Calculated properties

At the DFT-r2SCAN level, a (110)-oriented surface of Fe2 Ni1 Ru1 (P4/mmm) (4.2 Å film) (remark: doubtful: the cells may differ in a second way, such as a distortion that only some of them made, so their differences needn't come from the stated change) shows a density of states N(E) averaged over approximately EF ± 0.2 eV of 0.807 states/eV per atom, a spin polarization around the Fermi energy of 3.29 % and a highest spin moment of any atom of 3.168 Bohr magnetons.
According to DFT-PBE, a (10-10)-oriented surface of Al3 Ga1 In2 N6 (P31m) (9.9 Å film) has a surface energy γ of 1.5 J m-2.
At the RPBE level, a (111)-oriented surface of fcc Ni (12.2 Å film) (remark: doubtful: it includes the strain energy of another functional's geometry) shows a surface energy γ of 1.7 J m-2. When Ni (Fm-3m) is measured, the mean surface energy is 2.28 J/m² (crystal-vapor).
At the DFT-PBE level, a (110)-oriented surface of Au1 Cd2 Cu1 Pb2 (F222) (7.1 Å film) shows a surface energy γ of 0.5 J m-2.